Calculated properties

| formula | space group | system | method | remark | result |
|---|---|---|---|---|---|
| Sc4Pt2CuZn | R-3m | - | r2SCAN meta-GGA | - | volume 17.6 Å³ per atom |
| BiSb2GaTe6 | P1, #1 | substitutional arsenic on the tellurium site (As_Te) (site 2 of 6), on 1 of 18 sublattice sites | DFT-LDA | doubtful: the cells may differ in a second way, such as a distortion that only some of them made, so their differences needn't come from the stated change | density of states within about 0.4 eV of the Fermi level 0.302 states/eV per atom |
| Ba2CaSeO6 | Fm-3m, #225 | (110) face, 8.7 Å thick film | HISS+SOC | doubtful: it includes the strain energy of another functional's geometry | surface energy 1.36 J/m² |
| ZrAu2Ga | Fm-3m, #225 | - | r2SCAN meta-GGA | - | energy of formation -0.47 eV per atom |
| Y2VAsO8 | I-4, #82 | - | HSE06 hybrid DFT | doubtful | hole mass (harmonic mean over directions) 2.773 m_e |
| Cr2CoGe | F-43m, #216 | - | GGA-PBEsol | doubtful | net moment 0.26 μB per atom |
| Ti2RuSi2 | - | (100) film, about 9 Å thick (on the ordered crystal's own axes), with V for the outermost Ti | HSE06 hybrid DFT | - | work function 4.75 eV |
| AcZnPO | P4/nmm, #129 | (100) face, 10.2 Å thick film | HSE06 hybrid DFT | - | theoretical band gap 1.70 eV |
| TaWS3Te | P1, #1 | neutral tellurium antisite on the tantalum site (Te_Ta) (6-fold site), 24-atom supercell, referenced to the pure elements | rVV10 | - | defect formation energy 5.69 eV |
| Sc3RuAl2 | P4/mmm, #123 | substitutional iron on the ruthenium site (Fe_Ru), on 1 of 4 sublattice sites | vdW-DF-cx | doubtful: it includes the strain energy of another functional's geometry | substitution energy 1.10 eV |
| BaSiP2O8 | C2/m, #12 | substitutional germanium on the silicon site (Ge_Si), on 1 of 4 sublattice sites | r2SCAN meta-GGA | - | substitution energy 3.29 eV |
| InAl2P2As | Cm, #8 | (010) face, 4.0 Å thick film | HSE06 hybrid DFT | - | ionization potential 6.21 eV |